Computed values

rutile TiO2 with 2 Mg_Ti and 2 V_O per 8-f.u. cell, lowest arrangement found, stress-free, space group P1 / HSE06 on r²SCAN+rVV10 geometries (remark: not checked against measurements; the rutile cell is probably only metastable) / calculated VBM–CBM gap: 4.2 eV